Compound	Symmetry	Functional	ΔE$_f$ [eV atom⁻¹]
Y$_2$CuO$_4$	I4/mmm, tetragonal	DFT (r2SCAN)	-3.0